Simulation summary

| formula | symmetry | theory | result |
|---|---|---|---|
| CaCuV2O7 | P2/c, monoclinic | r²SCAN+U | ⟨V_Bader⟩(Ca) 12.1 Å3; ⟨V_Bader⟩(Cu) 11.6 Å3; ⟨V_Bader⟩(V) 7.5 Å3; ⟨V_Bader⟩(O) 16.1 Å3 |
| NiMn(OH)2Cl2 | P3m1, trigonal | r²SCAN+U+rVV10 | effective density of states for holes at T = 300 K 4.7e+20 per cm³; energy separation to the next valence band of the same spin 0.00 eV; absolute energy difference between the majority- and minority-spin VBMs 0.00 eV |
| CoRh3 | P6_3/mmc, hexagonal | DFT-r2SCAN | average Bader charge of Co 0.48 e; average Bader charge of Rh -0.16 e |
| La2Ce3AcN6 | C2/m, monoclinic | DFT-r2SCAN | 5d-projected electron count per La site in the occupied bands 1.5; lanthanum 5d band centre (filled states only, Fermi level at zero) -2.43 eV; 4f-projected electron count per La site in the occupied bands 0.2; lanthanum 4f band centre (filled states only, Fermi level at zero) -2.31 eV; 5d-projected electron count per Ce site in the occupied bands 1.6; cerium 5d band centre (filled states only, Fermi level at zero) -2.70 eV |